First-principles data

Formula  Symmetry  Method  Total magnetic moment per atom [Bohr magnetons per atom]
TiGe2N4  Pnma  DFT (r2SCAN)  0.00
Cu4HfO4  Immm  DFT (r2SCAN)  0.00
Ga8C  C2/c  DFT (r2SCAN)  0.00
Ni2FeF7  C222_1  r2SCAN+U  0.00
ZnGa(CN2)N  P-42_1m  HSE06+D3  0.00
Au2HgAs2  Cmcm  r2SCAN+rVV10  0.00
Nb3C  Pmn2_1  DFT (r2SCAN)  0.00
Mg3ZrO5  P2_1/c  DFT (r2SCAN)  0.00